Computed values

formula, space group, case, method, remark, electron band mass [m_e]
LaTaO4, P-4m2, on the lattice of LuTaO4, PBEsol, -, 0.73
CsRbCd2F6, Fm-3m, "+2% uniaxial strain along [111], other dimensions held", PBE, -, 0.42
In3BP4, P-43m, -, PBEsol, -, 0.27
Sc2InN3, P-3m1, at 4.5 GPa, PBE, -, 0.52
GeF2, Pnma, "+1.5% biaxial strain in the (001) plane, other dimensions held", revPBE+D3(BJ), -, 1.07
Mg2SnSiO6, R3, -, PBE, -, 0.37
Ca2GeO4, P21/c, -, PBEsol, -, 0.44
Ga3AlP4, Amm2, at 1.5 GPa, PBE+D3, -, 0.29
LiC, Immm, +2% biaxial strain in the (001) plane, PBE, -, 0.62
YSc2In3N6, C2/m, "+1.5% biaxial strain in the (010) plane, other dimensions held", PBEsol, doubtful, 0.20
paraelectric LiNbO3, R-3c, at 8 GPa, PBE, -, 0.59
HfWO5, C2, +1.2% biaxial strain in the (100) plane, SCAN, -, 2.21
PbMgF4, Pmn21, -, PBE, -, 1.79
SnGeSeTe, R3m, -, r2SCAN, -, 0.23
Al2AsSb, P-4m2, -, PBEsol+D3(BJ)+SOC, -, 0.15
YInGa4Al2N8, Pm, -1.2% uniaxial strain along [100], GLLB-SC, -, 0.22
CdZnTe2, P3m1, -, PBEsol, -, 0.07
Cd2MgSe3, P3m1, +4.5% uniaxial strain along [1-100], r2SCAN, -, 0.13
TiSiC2, P63mc, -, revPBE, -, 0.37
SnPbZrTiO6, Imm2, -2.4% biaxial strain in the (001) plane, r2SCAN, doubtful, 1.17
LiBeAs, P4/nmm, -2% uniaxial strain along [100], PBE, -, 0.30
Sc3TaO7, C2221, -0.8% biaxial strain in the (010) plane, mBJ, -, 2.16
Y4Sc3InN8, P2/m, +1% uniaxial strain along [001], PBEsol, doubtful, 0.23
YAl3O6, R3, on the lattice of InAl3O6, SCAN, -, 0.49
SnYSbTe4, -, "nanosheet, on the lattice of SnBiSbTe4", PBEsol, -, 0.22
GaB2As2Sb, P3m1, -, LDA, doubtful: the gap is so narrow that the bands may be inverted, 0.18
TaSbO5, I4mm, at 5 GPa, PBE, -, 0.98
PdBr2, C2/c, -, PBE+D3(BJ), -, 0.59
BaHgF4, R-3m, -, GLLB-SC, -, 0.77
Sc2Ge2Te5, P-3m1, -1.2% uniaxial strain along [0001], rev-vdW-DF2, -, 0.46
BaCaTi2O6, P4/mmm, -, optB88-vdW, -, 0.57
InSc5N6, R32, -, PBEsol, -, 0.52